Computed values

AlZnPO (Pca21)
functional: DFT (r2SCAN)
low-frequency dielectric constant: 11.6

chalcopyrite MgSiAs2
functional: DFT (r2SCAN)
low-frequency dielectric constant: 10.8

Mg2SiGeAs4 (I-4)
functional: DFT-LDA
remark: doubtful
low-frequency dielectric constant: 13.3

Na2BeGeSe3S (P1), +1.5% biaxial strain in the (001) plane, other dimensions held
functional: DFT (r2SCAN)
low-frequency dielectric constant: 9.8

CaNa2GeCl6 (R3), at 0.5 GPa
functional: DFT (PBEsol)
low-frequency dielectric constant: 11.2

silver indium telluride AgInTe2 (I-42m), -1% biaxial strain in the (110) plane
functional: DFT (r2SCAN)
low-frequency dielectric constant: 11.7
observed: unstrained AgInTe2 (I-42d): static permittivity = 8.1 (300 K, E perpendicular to [111])

half-Heusler GaPtTa
functional: DFT (PBEsol)
remark: doubtful
low-frequency dielectric constant: 25.9

Na6OTe2 (P-3m1)
functional: DFT (PBEsol)
low-frequency dielectric constant: 12.5

Fr2AsCl5 (I4mm), +0.75% biaxial strain in the (001) plane
functional: DFT (r2SCAN)
low-frequency dielectric constant: 6.8

scandium indium nitride Sc6InN7 (R-3)
functional: DFT (PBEsol)
low-frequency dielectric constant: 45.9

Sn2OFBr (Cmme), +5.4% shear strain between [010] and [001]
functional: DFT (r2SCAN)
low-frequency dielectric constant: 38.9

lithium mercury bromide Li2HgBr4 (I-42m), at 1 GPa
functional: DFT (PBEsol)
low-frequency dielectric constant: 6.8

15R-ZnS (R3m), +3.6% uniaxial strain along [11-20]
functional: DFT (r2SCAN)
low-frequency dielectric constant: 8.7
observed: unstrained ZnS (phase not stated): static permittivity = 8.37 (single crystal)

CdHgZn2S4 (Cm), +1.5% uniaxial strain along [010], other dimensions held
functional: DFT (PBEsol)
remark: doubtful
low-frequency dielectric constant: 11.8

Al4GeO8 (C2/m), -1% uniaxial strain along [100]
functional: DFT (r2SCAN)
low-frequency dielectric constant: 8.3

LuInSi2O7 (C2)
functional: DFT (PBEsol)
low-frequency dielectric constant: 9.1